{"compound": "MgZn4HgO6", "space_group": "C2", "method": "hybrid DFT (HSE06)", "remark": "doubtful: the cell and its end members may not have kept one structure", "ΔE_mix vs. C2/m Mg5HgO6 and C2/m Zn5HgO6 [meV/atom]": -0.914}
{"compound": "Mg4ZnHgO6", "space_group": "C2/m", "method": "DFT-PBEsol", "remark": "doubtful: the cell and its end members may not have kept one structure", "ΔE_mix vs. C2/m Mg5HgO6 and C2/m Zn5HgO6 [meV/atom]": -4.423}
{"compound": "Mg2Zn3HgO6", "space_group": "C2", "method": "DFT-PBEsol", "remark": "doubtful: the cell and its end members may not have kept one structure", "ΔE_mix vs. C2/m Mg5HgO6 and C2/m Zn5HgO6 [meV/atom]": -4.325}